Computed values

amorphous HfO2 with 6.7 OH per nm², reaction Hhfac → hfac* + H* (by O-H scission; Hhfac = hexafluoroacetylacetone (enol)), 1.19 nm² cell, gas at 10 Pa / transition-state theory on r2SCAN+rVV10 (remark: this method missed its lab check on sticking probabilities; no saddle was found; one patch of a glass that a learned potential made; the product can fall back, so it assumes a further step that takes 1 s) / lg(r_net / s⁻¹) per site, competing pathways excluded, T = 150 °C 4.2 / lg(r_net / s⁻¹) per site, competing pathways excluded, T = 250 °C 2.0 / lg(r_net / s⁻¹) per site, competing pathways excluded, T = 350 °C -0.6 / lg(r_net / s⁻¹) per site, competing pathways excluded, T = 450 °C -2.5
Ir(CH2CHCH2)3(ad) → Ir(CH2CHCH2)2(CH2CHCH)(ad) + H(ad) on Al/Ir-terminated IrAl(110) precovered with CH2CHCH2 at 2.8 × 10¹⁴ cm⁻², surface cell area 1.79 nm² / rev-vdW-DF2 (remark: this method missed its lab check on clean surfaces' barriers; the clean surface was searched harder than the layer; it binds differently on the clean surface) / transition-state destabilisation relative to the clean surface, both energies referenced to the gas (positive = less stable) 0.27 eV
amorphous SiBCN with 8% H (modelled as Si28B24N54C8H10), one Ne atom, at one cell's bottleneck, in a ring of 7 Si, 2 B and 9 N atoms, centred 1.73 Å from the nearest atom of the undisturbed glass, closest contact Ne to H 1.84 Å / transition-state theory on r2SCAN+rVV10 (remark: not checked against measurements; the glass is a bond-switching model; the top is approximate, as no saddle converged; uncertain by an order of magnitude or more; a real film may be far more permeable) / log10 permeability coefficient (mol m⁻¹ s⁻¹ Pa⁻¹) for that cell at 25 °C, dilute gas -15.4 / log10 permeability coefficient (mol m⁻¹ s⁻¹ Pa⁻¹) for that cell at 200 °C, dilute gas -14.7 / log10 permeability coefficient (mol m⁻¹ s⁻¹ Pa⁻¹) for that cell at 400 °C, dilute gas -14.3
rutile MgF2 (P42/mnm), Al on Mg's site / r2SCAN with HSE06 band edges (remark: a further charge may be stable; this method missed its lab check) / q_max (stable charge states) 1 e / lower end of the stable charge-state range 0.00 e
wurtzite AlN (P63mc), C on N's site, net spin 2 μB at charge +1 and 1 μB at charge 0 / DD-r2SCAN + one-dimensional multiphonon theory with HSE06 coupling (remark: from an extrapolated curve; such values missed their lab check badly, and real capture can be far faster) / direct MPE hole capture cross section at 300 K (initial charge 0) 7.2e-16 cm²
the reaction RuO4(g) + 4 CH3CH(CH3)OH(g) → Ru(s) + 4 CH3C(CH3)O(g) + 4 H2O(g) / optB88-vdW//rev-vdW-DF2 (remark: this method missed its lab check, putting depositions too far uphill) / electronic energy of reaction -3.33 eV / ΔG_rxn (200 °C, each gas at 1 bar) -6.13 eV / ΔG_rxn (300 °C, each gas at 1 bar) -6.66 eV / ΔG_rxn (400 °C, each gas at 1 bar) -7.20 eV
gas-phase reaction Bi(tBu)Cl2 → BiCl2 + tBu / a collision-limit estimate on ωB97M-V//PBE0-D3(BJ) (remark: not checked against measurements) / upper bound on log10(k∞/s⁻¹) at 200 °C -0.4 / upper bound on log10(k∞/s⁻¹) at 300 °C 3.1 / upper bound on log10(k∞/s⁻¹) at 400 °C 5.6
the reaction CH2CHCHCHO* + O* → CH2CHCHCO* + OH* on Ir(211) / harmonic transition-state theory on optB88-vdW//rev-vdW-DF2 (remark: the same calculation in rev-vdW-DF2 missed its lab check on barriers; a much lower path may exist) / 200 °C forward rate constant per site at unit coverages, log10(k/s⁻¹) -11.1 / 300 °C forward rate constant per site at unit coverages, log10(k/s⁻¹) -6.9 / 400 °C forward rate constant per site at unit coverages, log10(k/s⁻¹) -4.0 / log10 of the backward rate constant in site⁻¹ s⁻¹ at 300 °C and unit coverages -5.3
gaseous MoO(Me-amd), name: (N,N'-dimethylacetamidinato)oxomolybdenum / ωB97M-V//ωB97X-D3(BJ) (remark: a ground state's spin is unsure; spin-contaminated) / energy change on structural relaxation of the anion after vertical electron attachment -0.09 eV
reduced-density amorphous InGaZnO4 (ρ = 4.75 g cm⁻³), O atom (bonded to 3 In; 3.47 Å from the defect) at an O vacancy (charge +2; the missing O was bonded to 2 In and 1 Ga; nearest metals Ga at 1.7 Å, In at 2.5 Å, In at 2.7 Å, Zn at 3.1 Å and In at 3.4 Å) / HSE06 on r2SCAN geometries (remark: such values missed their lab check; a learned potential made the glass) / ¹⁷O QCC (C_Q) 4.36 MHz
Si(110) slab with H atoms on the remaining surface sites, band of the Si-H stretch of SiH bonded to two Cl and Si (one mode per cell) at the reacting site after the step SiH2Cl2(g) → SiHCl2* + H* (at two bonded surface atoms (bare Si and bare Si)), cell area 1.3 nm² / r2SCAN+rVV10 (remark: the product may have lower forms) / vibrational frequency in the harmonic approximation 2251 cm⁻¹ / Morse estimate of the anharmonic vibrational wave number 2172 cm⁻¹ / harmonic freq. (deuterated, H → D) 1620 cm⁻¹
wurtzite Al0.75Sc0.25N with La on 16.7% of the cation sites, stress-free, one quasi-random Al28Sc12La8N48 cell, single domain / DFT-LDA (remark: not checked against measurements) / e33 2.26 C/m2 / e31 -0.76 C/m2 / e15 -0.61 C/m2 / effective e31 of a clamped film -2.11 C/m2
cubic rocksalt (B1) AlN with 4.17% yttrium substitution on the cation sublattice, unstressed, disorder represented by a single Al46Y2N48 quasirandom cell / DFT (PBEsol) (remark: the same calculation in r2SCAN+rVV10 missed its lab check) / relative energy (wurtzite phase = 0) 232.9 meV per formula unit
O_i in a-In-Ga-O (In:Ga = 1:2), Fermi energy at the conduction band edge, ½O2 reference, site relaxing to an O–O peroxide dimer in the 0 charge state, with Ga at 1.95 Å and In at 2.36 Å on one end, Ga at 1.91 Å and In at 2.17 Å on the other / r2SCAN meta-GGA (remark: a learned potential made the glass; not checked against measurements, and a related check on crystals missed; a single hole may be bound too weakly; one site in one model; includes a lasting rearrangement of the glass) / defect formation energy, q = -1 -0.13 eV
gaseous ZrMe, name: methylzirconium / ωB97M-V//ωB97X-D3(BJ) (remark: a ground state's spin is unsure) / ΔE for cation relaxation from the neutral equilibrium structure -0.01 eV / energy change on structural relaxation of the anion after vertical electron attachment -0.05 eV
transition state of the gas-phase reaction SiCl3(CH2CH2CH3) + Si(OH)3(Si(OH)3) → Si(OH)3(SiCl2(CH2CH2CH3)) + SiCl(OH)3, singlet path; second reactant: a molecular model of an oxygen vacancy, which is an Si-Si bond; surface modeled: silica / ωB97X-D3(BJ) (remark: another of the model's groups binds in the highest saddle, which may lie too low) / length of the developing silicon–chlorine bond 2.94 Å / BO_Mayer(Si–Cl) of the forming bond 0.20